DFT results

Within HSE06 on r2SCAN geometries, a Ga atom (bonded to 4 O at 1.83 to 1.89 Å) in amorphous InGaZnO4 with a low mass density of 4.75 g cm⁻³ (melt-quench model no. 6, without defects) (remark: such values missed their lab check; a learned potential made the glass) is found to have a quadrupole coupling C_Q of ⁷¹Ga of -19.1 MHz.